{"compound": "O12 Sn4 Ti1 Zr3", "space_group": "R3m", "method": "HSE06 hybrid DFT", "electronic dielectric constant": 5.27, "lowest zone-center optical phonon frequency [cm-1]": 47, "top of the phonon spectrum at Γ with the LO–TO correction applied [cm-1]": 767}
{"compound": "Lu1 O6 Pr1 Te1", "space_group": "I4", "method": "r²SCAN0", "electronic dielectric constant": 2.93, "lowest zone-center optical phonon frequency [cm-1]": 44, "top of the phonon spectrum at Γ with the LO–TO correction applied [cm-1]": 791}
{"compound": "cubic hafnium tungstate", "method": "r2SCAN meta-GGA", "electronic dielectric constant": 3.31, "lowest zone-center optical phonon frequency [cm-1]": 39, "top of the phonon spectrum at Γ with the LO–TO correction applied [cm-1]": 1042}
{"compound": "calcium metaborate (CaB2O4)", "space_group": "Pbcn", "method": "r2SCAN meta-GGA", "electronic dielectric constant": 2.73, "lowest zone-center optical phonon frequency [cm-1]": 74, "top of the phonon spectrum at Γ with the LO–TO correction applied [cm-1]": 1604}
{"compound": "aluminum vanadate (AlVO4)", "space_group": "C2/m", "method": "r²SCAN+U", "electronic dielectric constant": 4.71, "lowest zone-center optical phonon frequency [cm-1]": 137, "top of the phonon spectrum at Γ with the LO–TO correction applied [cm-1]": 1077, "lowest polar phonon frequency [cm-1]": 208, "birefringence Δn at zero frequency": 2.36}
{"compound": "calcium perrhenate (CaRe2O8)", "space_group": "P213", "method": "r2SCAN meta-GGA", "electronic dielectric constant": 2.41, "lowest zone-center optical phonon frequency [cm-1]": 17, "top of the phonon spectrum at Γ with the LO–TO correction applied [cm-1]": 1037}
{"compound": "P3 Pa1 Sr2", "space_group": "C2/m", "method": "r2SCAN meta-GGA", "electronic dielectric constant": 10.08, "lowest zone-center optical phonon frequency [cm-1]": 30, "top of the phonon spectrum at Γ with the LO–TO correction applied [cm-1]": 317, "average frequency of the IR-active modes [cm-1]": 37}
{"compound": "iron(III) niobate (FeNbO4)", "space_group": "P21/c", "method": "HSE06, on the structure from r²SCAN+U", "electronic dielectric constant": 5.80}
{"compound": "double perovskite barium nickel tungstate", "method": "HSE06, on the structure from r²SCAN+U", "electronic dielectric constant": 4.52}
{"compound": "barium orthosilicate (Ba2SiO4)", "space_group": "I-43d", "method": "r²SCAN0", "electronic dielectric constant": 3.11, "lowest zone-center optical phonon frequency [cm-1]": -95, "top of the phonon spectrum at Γ with the LO–TO correction applied [cm-1]": 965}
{"compound": "S2 Se2 V1 W1", "space_group": "P-6m2", "method": "HSE06, on the structure from r²SCAN+U+rVV10", "electronic dielectric constant": 13.14}
{"compound": "Ge4 O18 Si5", "space_group": "C2/c", "method": "r2SCAN meta-GGA", "electronic dielectric constant": 2.62, "lowest zone-center optical phonon frequency [cm-1]": 64, "top of the phonon spectrum at Γ with the LO–TO correction applied [cm-1]": 1225}
{"compound": "As3 Hg1 P1 Si2 Zn1", "space_group": "Pc", "method": "r²SCANh", "electronic dielectric constant": 11.38, "lowest zone-center optical phonon frequency [cm-1]": 34, "top of the phonon spectrum at Γ with the LO–TO correction applied [cm-1]": 463}
{"compound": "Nb1 O7 Sb3", "space_group": "P-1", "method": "HSE06 hybrid DFT", "electronic dielectric constant": 4.72, "lowest zone-center optical phonon frequency [cm-1]": -89, "top of the phonon spectrum at Γ with the LO–TO correction applied [cm-1]": 876}
{"compound": "dolomite-type BaTi(BO3)2", "space_group": "R-3", "method": "r²SCANh", "electronic dielectric constant": 3.62, "lowest zone-center optical phonon frequency [cm-1]": 90, "top of the phonon spectrum at Γ with the LO–TO correction applied [cm-1]": 1424}
{"compound": "Cs6 Lu8 O18", "space_group": "P-1", "method": "r2SCAN meta-GGA", "electronic dielectric constant": 3.46, "lowest zone-center optical phonon frequency [cm-1]": 11, "top of the phonon spectrum at Γ with the LO–TO correction applied [cm-1]": 886}
{"compound": "Ba3 La4 O9", "space_group": "R3", "method": "r2SCAN meta-GGA", "electronic dielectric constant": 3.96, "lowest zone-center optical phonon frequency [cm-1]": 43, "top of the phonon spectrum at Γ with the LO–TO correction applied [cm-1]": 596, "average frequency of the IR-active modes [cm-1]": 82}
{"compound": "LTT La2NiO4", "method": "HSE06, on the structure from r²SCAN+U", "electronic dielectric constant": 4.60}
{"compound": "Al2 Ga2 O8 Sn1", "space_group": "C2/m", "method": "r2SCAN meta-GGA", "electronic dielectric constant": 3.34, "lowest zone-center optical phonon frequency [cm-1]": 115, "top of the phonon spectrum at Γ with the LO–TO correction applied [cm-1]": 812}
{"compound": "rubidium hexafluoroplumbate (Rb2PbF6)", "space_group": "P-3m1", "method": "r²SCAN0", "electronic dielectric constant": 2.13, "lowest zone-center optical phonon frequency [cm-1]": 37, "top of the phonon spectrum at Γ with the LO–TO correction applied [cm-1]": 549}